Simulation summary

## m-HfO2(-111), clean before modification, with 6.9 O nm⁻² converted to 2 F each, reaction O(surface) + F2(g) → 2 F(surface) + 1/2 O2(g), periodic surface cell, 1.31 nm² in area
HSE06//r²SCAN+rVV10 results
remark: not checked against measurements
average reaction energy from zero to this coverage: -4.83 eV

## α-cristobalite SiO2(101) with 4.9 Q3 silanols (single Si-OH) per nm², reaction O-H* + HfI4 → O-HfI3* + HI (first ligand exchange), slab model with a 1.63 nm² lateral cell
r²SCAN+rVV10 results
remark: this method missed its lab check on barriers; a lower path may exist
E_a from the adsorbed state: 0.46 eV
TS energy vs. separated reactants: -0.59 eV
ΔE‡_rev (referenced to an intermediate): 0.34 eV
overall reaction barrier, maximum energy rise from any state to a subsequent state, including product desorption: 0.70 eV

## amorphous InGaZnO4 with a low mass density of 4.75 g cm⁻³, In atom (with a share of the trapped electrons; neighbours O at 2.09, 2.15 and 2.18 Å; nearest metal Zn at 2.79 Å; 1.62 Å from the defect) at an O vacancy (charge 0; the missing O was bonded to 1 In, 1 Ga and 1 Zn; nearest metals In at 1.6 Å, Ga at 1.7 Å, Zn at 1.8 Å, In at 3.7 Å and Zn at 4.0 Å)
LAK ΔSCF on r²SCAN geometries results
remark: not checked against measurements; a learned potential made the glass
core-electron binding energy shift ΔCEBE of In 3d from the In mean in the defect-free film: 0.23 eV

## adsorbed OH on the (211) surface of rhodium, slab area 1.07 × 10⁻¹⁴ cm² per cell
optB88-vdW//rev-vdW-DF2 results
remark: at best metastable in rev-vdW-DF2
adsorbate formation energy averaged over the layer, 9.4 nm⁻², with chemical potentials set by H2O(g) and H2(g): -0.27 eV

## gaseous InMe2(OCH2CF3), name: dimethyl(2,2,2-trifluoroethoxo)indium
binary-encounter-Bethe (BEB) theory on Hartree-Fock orbitals with an ωB97M-V threshold results
remark: not checked against measurements
maximum total electron ionization cross section σ_max: 17.2 Å²
E(σ_max) for electron-impact ionization: 92 eV

## oxygen vacancy in amorphous In–Ga–Zn–O (In:Ga:Zn = 1:3:6), mean of the samples
HSE results
remark: a learned potential made the glass; not checked against measurements
effective long-range hopping barrier with the deepest site as energy zero, charge +2: 1.53 eV

## substitutional nitrogen impurity (N_O) in an amorphous oxide of Ga and Zn in the atomic ratio 2:1, site: O, original bonds: O–Ga 1.83 Å, O–Ga 1.94 Å, O–Zn 2.09 Å
r²SCAN results
remark: a learned potential made the glass; not checked against measurements, and a related check on crystals missed; one site in one model; includes a lasting rearrangement of the glass
E(1+/1-) - E_VBM: 0.75 eV

## interstitial Cl in amorphous Ga-Zn oxide (Ga:Zn = 1:2), at a site where it rests at charge -1 as a chloride ion, with Cl bonded to Zn at 2.23 Å, Zn at 2.55 Å, Zn at 2.76 Å, Zn at 2.85 Å, Fermi level at the conduction band minimum, against ½Cl2
r²SCAN results
remark: a learned potential made the glass; not checked against measurements; one site in one model
formation energy of the defect in the -1 charge state: -0.55 eV

## the reaction AlH2(N(CH3)2)* → AlH(N(CH3)2)* + H* on Al-terminated θ-CuAl2(001)
harmonic transition-state theory on rev-vdW-DF2 results
remark: this method missed its lab check on barriers
log10 of the rate constant of the forward reaction in s⁻¹ at 200 °C: 5.4
log10 of the rate constant of the forward reaction in s⁻¹ at 300 °C: 6.7
log10 of the rate constant of the forward reaction in s⁻¹ at 400 °C: 7.7
log10 k_b (s⁻¹ per site, unit coverages) at 300 °C: 8.1
common logarithm of the reaction probability per molecule striking the surface from the gas at 300 °C: 0.0

## a-Si3N4 surface bearing 4.3 NH2 groups and 4.3 NH groups per nm², B2H6 adsorbed, 1.16 nm² of surface per supercell
r²SCAN+rVV10 results
remark: one patch of a glass that a learned potential made; the slab has a lower form
nearest-neighbor distance from the molecule's H to surface N: 2.44 Å
Bader charge of the adsorbate: -0.03 e

## isolated neutral Fe–Br atom pair, lowest-energy electronic solution found, vs. two non-interacting atoms
scalar-relativistic LDA results
remark: not checked against measurements
interaction energy at a separation of 1.2 Å: 38.27 eV
interaction energy at a separation of 1.3 Å: 22.53 eV
interaction energy at a separation of 1.4 Å: 12.46 eV
interaction energy at a separation of 1.5 Å: 5.953 eV
interaction energy at a separation of 1.6 Å: 1.772 eV
interaction energy at a separation of 1.8 Å: -2.487 eV

## an isolated pair of neutral H and Bi atoms, lowest electronic state found, head-on collision, by centre-of-mass energy
scalar-relativistic ωB97M-V results
remark: not checked against measurements; lacks spin-orbit coupling, which matters here
internuclear separation at closest approach for E = 1 eV: 1.277 Å
internuclear separation at closest approach for E = 3 eV: 1.194 Å
internuclear separation at closest approach for E = 10 eV: 1.026 Å
internuclear separation at closest approach for E = 30 eV: 0.815 Å
internuclear separation at closest approach for E = 100 eV: 0.574 Å

## diamond (C), H_i defect, total spin moment of 0 μB in the +1 charge state and 1 μB in the 0 charge state
DD-r²SCAN results
remark: from an extrapolated curve; such barriers missed their lab check, and real ones can be far lower
classical electron-capture energy barrier from the crossing of the configuration-coordinate curves, initial charge +1: 0.97 eV

## wurtzite AlN with Sc on 25% of the cation sites, (0001) film at -1% biaxial strain, one quasi-random Al36Sc12N48 cell, single domain
r²SCAN results
remark: not checked against measurements
stiffness coefficient C11: 343 GPa
stiffness coefficient C12: 155 GPa
stiffness coefficient C13: 129 GPa
stiffness coefficient C33: 276 GPa
stiffness coefficient C44: 100 GPa

## F_i at the Al3Sc(111)/TiN(111) CSL interface (N-terminated TiN), 1 solute per 0.87 nm², 1:4 surface unit cell match, twist angle 0°, TiN strain -3.4% and -3.4%
RPBE results
remark: the same calculation in r2SCAN missed its lab check; an idealized interface, with no sites tried inside the TiN; the fracture surfaces are metastable; the conductor would break within itself first
Rice-Wang embrittlement energy per solute atom, signed negative for embrittlers and positive for cohesion enhancers, solute ending up on the Al3Sc fracture surface: -1.58 eV

## 4H-SiC (P63mc), Ge_C defect, 4H phase, h site of the C sublattice, +2 charge state, spin moment 2 μ_B, excluding scattering by free carriers, isotropic average
r²SCAN + T-matrix and Boltzmann transport results
remark: this method missed its lab check on dopants that give free carriers; the defect's scattering is probably a little low; leaves out scattering by the defect's spin or reorientation; rough, as its electronic state depends on the k-points; the force constants are rough; sensitive to a small gap between the defect's levels
lattice heat conductivity for 1 × 10¹⁷ defects per cubic centimetre at room temperature: 423 W m-1 K-1
lattice thermal conductivity at room temperature for a defect concentration of 1 × 10¹⁸ cm⁻³: 390 W m-1 K-1
phononic thermal conductivity at room temperature with 1 × 10¹⁹ defects per cubic centimetre: 281 W m-1 K-1
κ_L at room temperature with 1 × 10²⁰ defects/cm³: 133 W m-1 K-1

## Ru (0001), bare, tetrakis(dimethylamido)hafnium adsorbed on a full inhibitor layer of aniline (bound by aniline → C6H6N* + ½ H2; 1.9 per nm²), less one molecule per cell,, 1.57 nm² of surface per supercell
transition-state theory on rev-vdW-DF2//r²SCAN+rVV10 results
remark: not checked against measurements; with estimated vibrations
Arrhenius E_a for molecular desorption at 250 °C: 2.40 eV
log10[k_des,mol (s⁻¹)] at 150 °C: -5.1
log10[k_des,mol (s⁻¹)] at 250 °C: 0.4
log10[k_des,mol (s⁻¹)] at 350 °C: 4.1

## Y5Si3H (P63/mcm), structure optimized with r2SCAN
r²SCAN results
remark: a lower, magnetic state may exist
Sharvin conductance per unit area through the (0001) plane: 0.299 ×10¹⁵ S/m²
Sharvin conductance per unit area through the (10-10) plane: 0.194 ×10¹⁵ S/m²
Sharvin conductance per unit area through the (11-20) plane: 0.195 ×10¹⁵ S/m²
Sharvin conductance per unit area through the (10-11) plane: 0.265 ×10¹⁵ S/m²

## bare (0001) surface of α-Al2O3, F atom (bonded to Al of the surface; 2.2 Å above the adsorbate-free surface's top heavy atom) of reacted WF6 (split into F4W (on Al and O) and 2 × F (on Al)), coverage = 0.73/nm2
r²SCAN on r²SCAN+rVV10 geometries results
remark: other products may be lower
atoms-in-molecules (AIM) charge on F in the ground state: -0.85 e
Bader charge on core-ionised F, counting the hole's positive charge: 0.01 e
number of electrons gained by the adsorbate on core-hole formation from Bader analysis, which overestimates the charge transfer: 0.17

## shorted PbZr0.5Ti0.5O3-based FeCAP (P4mm phase, (001) orientation) with Cu(001) electrodes, 17 cation planes thick, ending in PbO, ordered alloy, fcc Cu strained to fit the film, single domain
LDA on r²SCAN+rVV10 geometries results
remark: the same calculation in r2SCAN+rVV10 missed its lab check; an interface reacted; includes any change in the interface's bonding
electron barrier with polarization pointing away from the electrode minus that with it pointing toward the electrode: 0.15 eV

## bare (110)-oriented tungsten surface, N atom (in C8H24N4Ta; bonded to 2 C and Ta, and to W of the surface; one of 3 alike) of reacted Ta(NMe2)5 (split into C8H24N4Ta (on W) and C2H6N (on W)), coverage = 0.88/nm2
r²SCAN+rVV10 results
remark: other products may be lower
shortest N–C bond: 1.46 Å
length of the longest nitrogen–carbon bond: 1.48 Å
r(N-Ta): 2.21 Å
adsorbate–surface N–W bond length: 2.40 Å
vertical distance above the highest heavy atom of the adsorbate-free surface: 2.5 Å

## bare Ru(0001) versus hydroxylated monoclinic ZrO2(-111), with 4.5 bridging OH per nm², initial uptake of tricarbonyl(trimethylenemethane)ruthenium after the inhibitor aniline (100 Pa; a full layer wherever it stays), p_precursor = 10 Pa
transition-state theory on r²SCAN+rVV10 (no better than guessing on published processes) results
remark: this method missed its lab check on sticking probabilities; first steps on ideal surfaces, not a film's selectivity; the limits are for a further step that takes 1 s or no time; this approach missed its lab check on selectivity; uptake on Ru(0001) may be too high
lower limit of log10 of the uptake-rate ratio Ru(0001)/ZrO2 at 150 °C: 16.2
upper limit of log10 of the uptake rate on Ru(0001) over that on ZrO2 at 150 °C: 19.0

## gas-phase reaction TiCl2(OH)2 → TiCl2(OH) + OH
CCSD(T)//PBE0-D3(BJ) results
remark: not checked against measurements
reaction enthalpy for bond cleavage at 298 K: 430.4 kJ mol⁻¹

## amorphous indium gallium zinc oxide with an atomic ratio of In:Ga:Zn = 10:1:1, O atom (bonded to 4 In; 3.74 Å from the defect) at an O vacancy holding two H (charge +2; as one H on metal and a hydroxyl; the missing O was bonded to 3 In; nearest metals In at 1.8 Å, In at 2.3 Å, In at 2.3 Å, In at 3.2 Å and In at 3.6 Å)
r²SCAN results
remark: not checked against measurements; a learned potential made the glass; without the cell's charged background, about 0.2 eV higher per unit of positive charge; with the core hole its sign may differ
initial-state O 1s core-level binding energy shift relative to the O average in the defect-free film: 0.00 eV
change in the atom's initial-state O 1s binding energy on introducing the defect: 0.02 eV

## TiN(100) (clean surface), acetylacetone (enol) adsorbed, 1.16 nm² supercell, gas pressure 10 Pa
transition-state theory on optB88-vdW//r²SCAN+rVV10 results
remark: not checked against measurements
log10 of the equilibrium fractional coverage of the molecular (non-dissociated) precursor state at 250 °C, ignoring its reactions: 0.0

## O-vacancy defect near the interface of an amorphous HfO2 film on amorphous SiO2, 0.6 Å into the amorphous HfO2 from interface 2, total charge +1, reaction: H in the O vacancy → the vacancy + H on a nearby anion
HSE results
remark: one path at one site in one model; an end point may not be fully relaxed; the path dips below its start; the products have a lower arrangement; not checked against measurements
reaction energy (negative = exothermic): 1.88 eV

## amorphous In-Ga-Zn oxide (In:Ga:Zn = 2:1:2), Ga atom (bonded to 4 O; 2.90 Å from the defect) at interstitial H (charge +1; as a hydroxyl; nearest metals In at 2.5 Å, Zn at 2.7 Å, In at 2.8 Å, Ga at 2.9 Å and In at 3.1 Å)
r²SCAN results
remark: such values missed their lab check; a learned potential made the glass
⁷¹Ga C_Q: -14.9 MHz
quadrupole asymmetry parameter η: 0.38

## unpassivated AlN(10-10) surface, reaction Hf(NMe2)4 → Hf(NMe2)3* + NMe2* (dissociative adsorption), slab model with a 0.93 nm² lateral cell
rev-vdW-DF2//r²SCAN+rVV10 results
remark: r2SCAN+rVV10 missed its lab check on barriers; a barrierless path may exist; a higher saddle may lie on the way; a lower path may exist; crowded by its periodic images; the saddle covers only a later part of the step
activation energy relative to the initial point of the path: 0.21 eV
TS energy vs. separated reactants: -4.59 eV
reverse activation energy: 0.20 eV

## initially bare Au(100), after adsorbing 11.9 Br per nm², 1.34 nm² cell
r²SCAN+rVV10 results
remark: a rebuilt layer, which a real surface needn't reach
mean Bader charge per added bromine atom bonded to 2 Au: -0.25 e
d(Br-Au), mean for added Br bonded to 2 Au: 2.586 Å

## dissociative electron ionisation of an isolated MoO(OH)2 molecule into MoO(OH)⁺, neutral OH and 2 outgoing electrons
r²SCAN-D4//ωB97X-D3(BJ) results
remark: not checked against measurements; a ground state's spin is unsure
thermochemical onset at 0 K: 12.41 eV

## amorphous indium gallium zinc oxide with an atomic ratio of In:Ga:Zn = 1:2:1, Ga atom (with a share of the trapped electrons; neighbours O at 1.83, 1.92 and 2.01 Å; nearest metal Ga at 2.55 Å; 2.94 Å from the defect) at interstitial H (charge -1; as a hydroxyl; nearest metals Ga at 2.5 Å, Ga at 2.6 Å, Ga at 2.9 Å, Ga at 3.0 Å and Zn at 3.2 Å)
r²SCAN ΔSCF results
remark: not checked against measurements; a learned potential made the glass; metals trap two of the electrons, and in HSE06 such forms are almost never as stable as charge +1; without the cell's charged background, about 0.2 eV higher per unit of positive charge
core-electron binding energy shift ΔCEBE of Ga 2p from the Ga mean in the defect-free film: -0.46 eV

## Al(C2H5)Cl adsorbate on the Al/Co-terminated CoAl(110) facet
rev-vdW-DF2 results
Al-Cl bond length of the adsorbed species: 2.29 Å